- the reaction ScCp3(g) + 5/2 [AlCl3]2(g) + 8 H2(g) → Al3Sc(s) + 2 AlCp(g) + CpH(g) + 15 HCl(g): ωB97M-V with measured sublimation enthalpies and rev-vdW-DF2's formation energy of the solid (remark: this method missed its lab check) heat of reaction at 298 K (ΔH) 21.69 eV
- the reaction Ru(acac)3(g) + 3/4 AlH3(N(CH3)3)(g) → Ru(s) + 3/4 AlH3(g) + Hacac(g) + 19/4 C2H4(g) + 2 CO2(g) + 3/4 HCN(g), Hacac: acetylacetone (enol), acac: acetylacetonate: ωB97M-V with measured sublimation enthalpies (remark: this method missed its lab check) heat of reaction at 298 K (ΔH) 3.81 eV